Simulation summary

According to DFT-PBEsol, tetragonal CaVPt2Sn (No. 119) has a V/N of 19.6 Å3/atom. According to DFT-r2SCAN, rhombohedral ordered In0.25Al0.75As0.5Sb0.5 (No. 160) (+3% isotropic strain within the (0001) plane) has a V/N of 28.8 Å3/atom. At the DFT-HSE06 level, tetragonal ordered BeZn0.5Hg0.5S2 (No. 111) (+1% isotropic strain within the (001) plane) shows a V/N of 18.4 Å3/atom. According to HSE12+SOC, MgLa2GeO6 (R-3) (+3% uniaxial strain along [11-20]) has a V/N of 11.8 Å3/atom.